Calculated properties

cobalt monosilicide (CoSi) (space group P2₁3), isolated [111] wire in vacuum, 1.32 nm in diameter,, wire stoichiometry Co₄₉Si₄₉, 98 atoms in the 1D unit cell, temperature 300 K, axial current flow
functional: r²SCAN
remark: not checked against measurements; magnetic here, unlike the bulk, perhaps spuriously; very sensitive to the Fermi level
ballistic conductance (Fermi level shifted by -0.2 eV): 3.31 G₀
ballistic conductance (Fermi level shifted by -0.1 eV): 2.16 G₀
ballistic conductance (Fermi level shifted by +0.1 eV): 3.16 G₀
ballistic conductance (Fermi level shifted by +0.2 eV): 3.81 G₀

vanadium disilicide (VSi₂) (space group P6₂22), isolated [21̄1̄0] wire in vacuum, 1.17 nm in diameter,, wire stoichiometry V₁₃Si₂₆, 39 atoms in the 1D unit cell, temperature 300 K, axial current flow
functional: PBEsol on rescaled r2SCAN geometries
remark: not checked against measurements; partly reconstructed from the ideal cut
ballistic conductance: 3.58 G₀
ballistic conductance per cross-sectional area: 0.259 ×10¹⁵ S/m²
ratio to the bulk's ballistic conductance per area: 0.601
ratio to the bulk's conductivity (at the same constant relaxation time): 0.474
share of the ballistic conductance in the majority spin channel: 41 %

OsAl (space group Pm-3m), free-standing 1.17 nm diameter [100] nanowire, 24 atoms per repeat, as Al12Os12, 300 K, current along the wire
functional: PBEsol on rescaled r2SCAN geometries
remark: not checked against measurements; functionals differ widely on its moments
ballistic conductance: 12.1 G₀
ballistic conductance per cross-sectional area: 0.868 ×10¹⁵ S/m²
ratio to the bulk's ballistic conductance per area: 0.686
ratio to the bulk's conductivity (at the same constant relaxation time): 0.390

Os₂Al₃ (space group I4/mmm), isolated [110] wire in vacuum, 0.44 nm in diameter,, wire stoichiometry Al₃Os₂, 5 atoms in the 1D unit cell, temperature 300 K, axial current flow
functional: PBEsol on rescaled r2SCAN geometries
remark: not checked against measurements; partly reconstructed from the ideal cut
ballistic conductance: 1.79 G₀
ballistic conductance per cross-sectional area: 0.893 ×10¹⁵ S/m²
ratio to the bulk's ballistic conductance per area: 1.54
ratio to the bulk's conductivity (at the same constant relaxation time): 1.62
share of the ballistic conductance in the majority spin channel: 64 %

tantalum(IV) carbide (TaC) (space group Fm3̄m), isolated [110] wire in vacuum, 1.04 nm in diameter,, wire stoichiometry Ta₁₂C₁₂, 24 atoms in the 1D unit cell, temperature 300 K, axial current flow
functional: PBEsol on rescaled r2SCAN geometries
remark: not checked against measurements
ballistic conductance (Fermi level shifted by -0.2 eV): 7.88 G₀
ballistic conductance (Fermi level shifted by -0.1 eV): 5.95 G₀
ballistic conductance (Fermi level shifted by +0.1 eV): 4.79 G₀
ballistic conductance (Fermi level shifted by +0.2 eV): 5.19 G₀

Cu3Al (space group Pmmn), free-standing 0.64 nm diameter [001] nanowire, with the a axis shorter than b, 12 atoms per repeat, as Al3Cu9, 300 K, current along the wire
functional: r²SCAN
remark: not checked against measurements; partly reconstructed from the ideal cut; another spin state competes
ballistic conductance: 3.92 G₀
ballistic conductance per cross-sectional area: 0.942 ×10¹⁵ S/m²
ratio to the bulk's ballistic conductance per area: 0.998
ratio to the bulk's conductivity (at the same constant relaxation time): 0.652

titanium(III) nitride (TiN) (space group Fm3̄m), isolated [100] wire in vacuum, 1.6 nm in diameter,, wire stoichiometry Ti₄₅N₄₅, 90 atoms in the 1D unit cell, temperature 300 K, axial current flow
functional: PBEsol on rescaled r2SCAN geometries
remark: not checked against measurements
ballistic conductance (Fermi level shifted by -0.2 eV): 21.4 G₀
ballistic conductance (Fermi level shifted by -0.1 eV): 24.6 G₀
ballistic conductance (Fermi level shifted by +0.1 eV): 27.5 G₀
ballistic conductance (Fermi level shifted by +0.2 eV): 26.8 G₀

NbSi2 (space group P6222), free-standing 1.08 nm diameter [2-1-10] nanowire, 30 atoms per repeat, as Nb10Si20, 300 K, current along the wire
functional: r²SCAN
remark: not checked against measurements; partly reconstructed from the ideal cut; magnetic here, unlike the bulk, perhaps spuriously; functionals differ widely on its moments; its moments gain little, and may vanish with more k-points; very sensitive to the Fermi level
ballistic conductance: 2.00 G₀
ballistic conductance per cross-sectional area: 0.170 ×10¹⁵ S/m²
ratio to the bulk's ballistic conductance per area: 0.474
ratio to the bulk's conductivity (at the same constant relaxation time): 0.196
share of the ballistic conductance in the majority spin channel: 42 %

dinickel silicide (Ni₂Si) (space group Pnma), isolated [010] wire in vacuum, 1.05 nm in diameter,, wire stoichiometry Ni₂₀Si₁₀, 30 atoms in the 1D unit cell, temperature 300 K, axial current flow
functional: r²SCAN
remark: not checked against measurements; magnetic here, unlike the bulk, perhaps spuriously; functionals differ widely on its moments; its moments gain little, and may vanish with more k-points
ballistic conductance (Fermi level shifted by -0.2 eV): 6.65 G₀
ballistic conductance (Fermi level shifted by -0.1 eV): 6.79 G₀
ballistic conductance (Fermi level shifted by +0.1 eV): 6.28 G₀
ballistic conductance (Fermi level shifted by +0.2 eV): 7.88 G₀

hafnium(III) nitride (HfN) (space group Fm3̄m), isolated [100] wire in vacuum, 0.76 nm in diameter,, wire stoichiometry Hf₉N₉, 18 atoms in the 1D unit cell, temperature 300 K, axial current flow
functional: PBEsol + non-self-consistent spin-orbit coupling on rescaled r2SCAN geometries
remark: not checked against measurements
ballistic conductance: 6.58 G₀
ballistic conductance per cross-sectional area: 1.13 ×10¹⁵ S/m²
ratio to the bulk's ballistic conductance per area: 1.07
ratio to the bulk's conductivity (at the same constant relaxation time): 0.819

osmium monosilicide (OsSi) (space group Pm3̄m), isolated [111] wire in vacuum, 0.56 nm in diameter,, wire stoichiometry Os₅Si₅, 10 atoms in the 1D unit cell, temperature 300 K, axial current flow
functional: PBEsol on rescaled r2SCAN geometries
remark: not checked against measurements; partly reconstructed from the ideal cut; its moments gain little, and may vanish with more k-points
ballistic conductance (Fermi level shifted by -0.2 eV): 3.33 G₀
ballistic conductance (Fermi level shifted by -0.1 eV): 2.61 G₀
ballistic conductance (Fermi level shifted by +0.1 eV): 2.13 G₀
ballistic conductance (Fermi level shifted by +0.2 eV): 2.45 G₀

rhodium monosilicide (RhSi) (space group Pnma), isolated [100] wire in vacuum, 0.61 nm in diameter,, wire stoichiometry Rh₆Si₆, 12 atoms in the 1D unit cell, temperature 300 K, axial current flow
functional: PBEsol + non-self-consistent spin-orbit coupling on rescaled r2SCAN geometries
remark: not checked against measurements; functionals differ widely on its moments
ballistic conductance: 2.23 G₀
ballistic conductance per cross-sectional area: 0.588 ×10¹⁵ S/m²
ratio to the bulk's ballistic conductance per area: 4.98
ratio to the bulk's conductivity (at the same constant relaxation time): 9.88

zirconium trialuminide (Al₃Zr) (space group I4/mmm), isolated [100] wire in vacuum, 1.15 nm in diameter,, D0₂₃-type, 24 atoms per period along the axis, Al₁₈Zr₆, T = 300 K, I ∥ wire axis
functional: PBEsol + non-self-consistent spin-orbit coupling on rescaled r2SCAN geometries
remark: not checked against measurements; functionals differ widely on its moments
ballistic conductance: 4.20 G₀
ballistic conductance per cross-sectional area: 0.317 ×10¹⁵ S/m²
ratio to the bulk's ballistic conductance per area: 0.718
ratio to the bulk's conductivity (at the same constant relaxation time): 0.233